Computed values

Within ωB97M-V//ωB97X-D3(BJ), the gas-phase ion-pair formation e⁻ + Pd(OH)(hfac) → Pd(hfac)⁺ + OH⁻ + e⁻ (hfac: hexafluoroacetylacetonato) (remark: not checked against measurements) is found to have a reaction threshold energy from thermochemistry at 0 K of 9.43 eV.

the gas-phase dissociative ionization e⁻ + Hf(OMe)4(thf) → Hf(OMe)3(thf)⁺ + OCH3 + 2 e⁻ (thf: tetrahydrofuran) was studied in ωB97M-V//ωB97X-D3(BJ) (remark: not checked against measurements), where its reaction threshold energy from thermochemistry at 0 K equals 8.96 eV.

Within CCSD(T)//ωB97X-D3(BJ), the gas-phase dissociative ionization e⁻ + FeCpH(CO) → FeCpH⁺ (rearranged) + CO + 2 e⁻ (remark: not checked against measurements; some of this molecule's thresholds have a large triples correction) is found to have a reaction threshold energy from thermochemistry at 0 K of 8.95 eV.

Within B2GP-PLYP-D3(BJ)//ωB97X-D3(BJ), the gas-phase dissociative electron attachment e⁻ + MgH(NEt2) → Mg(NEt2) + H⁻ (remark: not checked against measurements) is found to have a reaction threshold energy from thermochemistry at 0 K of 2.41 eV.

the gas-phase ion-pair formation e⁻ + IrCp(CO)(thf) → IrCp(thf)⁻ (as loosely held pieces) + CO⁺ + e⁻ (thf: tetrahydrofuran) was studied in B2GP-PLYP-D3(BJ)//ωB97X-D3(BJ) (remark: not checked against measurements; a ground state's spin is unsure), where its reaction threshold energy from thermochemistry at 0 K equals 17.03 eV.

Within r2SCAN-D4//ωB97X-D3(BJ), the ionizing collision of an electron with a free VCl<sub>3</sub>(NiPr<sub>2</sub>) molecule producing VCl<sub>2</sub>(NiPr<sub>2</sub>) + Cl⁺ + 2e (remark: not checked against measurements) is found to have a reaction threshold energy from thermochemistry at 0 K of 16.72 eV.

Within CCSD(T)//ωB97X-D3(BJ), the gas-phase ion-pair formation e⁻ + SiMe2Ph → SiMe2⁺ + Ph⁻ + e⁻ (remark: not checked against measurements) is found to have a reaction threshold energy from thermochemistry at 0 K of 9.92 eV.

Within CCSD(T)//ωB97X-D3(BJ), the gas-phase dissociative electron attachment e⁻ + HfCp(OMe) → HfCp + OCH3⁻ (remark: not checked against measurements; spin-contaminated) is found to have a reaction threshold energy from thermochemistry at 0 K of 3.70 eV.

Within ωB97M-V//ωB97X-D3(BJ), the gas-phase dissociative electron attachment e⁻ + Ru(NH2)(hfac)(CO)2 → Ru(hfac)(CO)2⁻ + NH2 (hfac: hexafluoroacetylacetonato) (remark: not checked against measurements) is found to have a reaction threshold energy from thermochemistry at 0 K of -0.28 eV.

Within r2SCAN-D4//ωB97X-D3(BJ), the gas-phase DEA pathway from YCl<sub>2</sub>(NiPr<sub>2</sub>) to the fragment anion NiPr<sub>2</sub>⁻ and its neutral counterpart YCl<sub>2</sub> (remark: not checked against measurements) is found to have a reaction threshold energy from thermochemistry at 0 K of 3.08 eV.

Within B2GP-PLYP-D3(BJ)//ωB97X-D3(BJ), the gas-phase ion-pair formation e⁻ + Si(NMe2) → Si⁻ + NMe2⁺ (rearranged) + e⁻ (remark: not checked against measurements) is found to have a reaction threshold energy from thermochemistry at 0 K of 8.42 eV.

Within PBE0-D3(BJ)//ωB97X-D3(BJ), the gas-phase dissociative electron attachment e⁻ + Mo(NCMe)2 → Mo(NCMe)⁻ + MeCN (NCMe: acetonitrile) (remark: not checked against measurements; a ground state's spin is unsure) is found to have a reaction threshold energy from thermochemistry at 0 K of 1.19 eV.

Within CCSD(T)//ωB97X-D3(BJ), the gas-phase ion-pair formation e⁻ + TaMeCl4 → TaCl4⁺ + CH3⁻ + e⁻ (remark: not checked against measurements) is found to have a reaction threshold energy from thermochemistry at 0 K of 9.42 eV.

the gas-phase dissociative ionization e⁻ + Cr(CO)4(CNMe) → Cr(CO)4 + CNMe⁺ + 2 e⁻ (CNMe: methyl isocyanide) was studied in r2SCAN-D4//ωB97X-D3(BJ), where its reaction threshold energy from thermochemistry at 0 K equals 13.09 eV.

Within ωB97M-V//ωB97X-D3(BJ), the gas-phase dissociative electron attachment e⁻ + P(NH2)(OtBu)2 → P(NH2)(OtBu) + OtBu⁻ (remark: not checked against measurements) is found to have a reaction threshold energy from thermochemistry at 0 K of 2.14 eV.

the gas-phase dissociative ionization e⁻ + BH2(NiPr2) → BH2 + NiPr2⁺ (rearranged) + 2 e⁻ was studied in B2GP-PLYP-D3(BJ)//ωB97X-D3(BJ) (remark: not checked against measurements), where its reaction threshold energy from thermochemistry at 0 K equals 10.10 eV.

Within CCSD(T)//ωB97X-D3(BJ), the gas-phase DEA pathway of Ni(CO)<sub>3</sub>(PH<sub>3</sub>) with Ni(CO)<sub>3</sub>⁻ as the ionic fragment and PH<sub>3</sub> as the neutral fragment (remark: not checked against measurements; some of this molecule's thresholds have a large triples correction) is found to have a reaction threshold energy from thermochemistry at 0 K of 0.06 eV.

the gas-phase dissociative electron attachment e⁻ + FeCpEt(CO)2 → FeCp(CO)2⁻ + C2H5 was studied in r2SCAN-D4//ωB97X-D3(BJ) (remark: not checked against measurements; the double hybrid and the other functionals disagree), where its reaction threshold energy from thermochemistry at 0 K equals 0.21 eV.

Within CCSD(T)//ωB97X-D3(BJ), the gas-phase dissociative ionization e⁻ + GaMe2(tBu) → GaMe2 + tBu⁺ + 2 e⁻ (remark: not checked against measurements) is found to have a reaction threshold energy from thermochemistry at 0 K of 9.66 eV.

Within r2SCAN-D4//ωB97X-D3(BJ), the gas-phase dissociative ionization e⁻ + La(NEtMe)2(OH) → La(NEtMe)2⁺ (rearranged) + OH + 2 e⁻ (remark: not checked against measurements) is found to have a reaction threshold energy from thermochemistry at 0 K of 9.54 eV.

Within r2SCAN-D4//ωB97X-D3(BJ), the gas-phase dissociative electron attachment e⁻ + Se(OiPr)2 → Se(OiPr)⁻ + OiPr (remark: not checked against measurements) is found to have a reaction threshold energy from thermochemistry at 0 K of 0.57 eV.

the gas-phase dissociative electron attachment e⁻ + Pd(OH)(Me-amd) → Pd(Me-amd) + OH⁻ (Me-amd: N,N'-dimethylacetamidinato) was studied in r2SCAN-D4//ωB97X-D3(BJ) (remark: not checked against measurements), where its reaction threshold energy from thermochemistry at 0 K equals 1.57 eV.

the gas-phase dissociative electron attachment e⁻ + Ga(OH)(Me-amd)2 → Ga(Me-amd)2 + OH⁻ (Me-amd: N,N'-dimethylacetamidinato) was studied in r2SCAN-D4//ωB97X-D3(BJ) (remark: not checked against measurements), where its reaction threshold energy from thermochemistry at 0 K equals 2.81 eV.

Within ωB97M-V//ωB97X-D3(BJ), the gas-phase ion-pair formation e⁻ + V(NMe2)3 → V(NMe2)2⁻ + NMe2⁺ (rearranged) + e⁻ (remark: not checked against measurements; a ground state's spin is unsure) is found to have a reaction threshold energy from thermochemistry at 0 K of 8.48 eV.

Within B2GP-PLYP-D3(BJ)//ωB97X-D3(BJ), the gas-phase dissociative ionization e⁻ + PH2(hmds) → PH(hmds) + H⁺ + 2 e⁻ (hmds: bis(trimethylsilyl)amido) (remark: not checked against measurements) is found to have a reaction threshold energy from thermochemistry at 0 K of 16.65 eV.

the gas-phase dissociative ionization e⁻ + TiF4(NCMe) → TiF3(NCMe) + F⁺ + 2 e⁻ (NCMe: acetonitrile) was studied in CCSD(T)//ωB97X-D3(BJ) (remark: not checked against measurements; some of this molecule's thresholds have a large triples correction), where its reaction threshold energy from thermochemistry at 0 K equals 22.78 eV.

Within CCSD(T)//ωB97X-D3(BJ), the gas-phase dissociative electron attachment e⁻ + AlCl2(OCH2CF3) → AlCl(OCH2CF3) + Cl⁻ (remark: not checked against measurements) is found to have a reaction threshold energy from thermochemistry at 0 K of 1.59 eV.

Within B2GP-PLYP-D3(BJ)//ωB97X-D3(BJ), the gas-phase dissociative ionization e⁻ + WHEt5 → WEt5 + H⁺ + 2 e⁻ (remark: not checked against measurements) is found to have a reaction threshold energy from thermochemistry at 0 K of 15.68 eV.

Within ωB97M-V//ωB97X-D3(BJ), the gas-phase dissociative ionization e⁻ + NbF5(PMe3) → NbF4(PMe3) + F⁺ + 2 e⁻ (remark: not checked against measurements) is found to have a reaction threshold energy from thermochemistry at 0 K of 22.75 eV.

Within r2SCAN-D4//ωB97X-D3(BJ), the gas-phase dissociative electron attachment e⁻ + Mg(OH)(dmap) → Mg(OH)⁻ + dmap (dmap: 1-dimethylamino-2-propoxo) (remark: not checked against measurements) is found to have a reaction threshold energy from thermochemistry at 0 K of 3.43 eV.

Within ωB97M-V//ωB97X-D3(BJ), the gas-phase dissociative ionization e⁻ + BCl(NMe2) → BCl + NMe2⁺ (rearranged) + 2 e⁻ (remark: not checked against measurements) is found to have a reaction threshold energy from thermochemistry at 0 K of 9.31 eV.

Within r2SCAN-D4//ωB97X-D3(BJ), the gas-phase ion-pair formation e⁻ + Se(OH)(OtBu) → Se(OH)⁻ + OtBu⁺ (rearranged) + e⁻ (remark: not checked against measurements) is found to have a reaction threshold energy from thermochemistry at 0 K of 6.62 eV.